First-principles data

| Formula | Space group | Case | Method | Remark | Hole mass (harmonic mean over directions) [m_e] |
|---|---|---|---|---|---|
| tetragonal barium strontium zirconium oxide (BaSrZr$_2$O$_6$) | P4/mmm, tetragonal | under 12 GPa | DFT-LDA | doubtful | 1.127 |
| TiPt2S2Se4 | - | sheet, +2% uniaxial strain along a shortest lattice vector | SCAN | - | 0.409 |